First-principles data

- HF in the presence of O=C(O)C(F)F at 15000 Pa and 275 °C: B3LYP-D3(BJ) (remark: the pressure is the additive's, beside 1,000 Pa of HF) co-reactant-assisted TS energy on oxide 0.24 eV
- HF/trifluoroacetic acid at 280 °C and 15000 Pa: B3LYP-D3(BJ) (remark: the pressure is the additive's, beside 1,000 Pa of HF) co-reactant-assisted TS energy on oxide 0.26 eV